DFT results

crystal & symmetry & case & method & remark & formation energy [eV per atom] \\
\hline
tetragonal CuIn3 & P4/mmm & - & PBEsol & doubtful: it includes the strain energy of another functional's geometry & 0.07 \\
CsAgO & I4/mmm & started as I-4m2 & PBE & - & -0.78 \\
rhombohedral SnSiPAs & R3m & - & r2SCAN+rVV10 & doubtful: it includes the strain energy of another functional's geometry & 0.12 \\
WMoSe2Te2 & - & 2D form & PBEsol & - & -0.34 \\